r2SCAN meta-GGA gives the Sr/GaAs (110) interface a γ_int of -2.38 J m-2.
r2SCAN meta-GGA gives Eu on CdSe(0001) a γ_int of -3.94 J m-2.
r2SCAN meta-GGA gives the ScAg/β-Ga2O3 (001) interface a γ_int of -3.77 J m-2.
r2SCAN meta-GGA predicts that YRh on 6H-SiC(000-1) has a γ_int of 0.97 J m-2.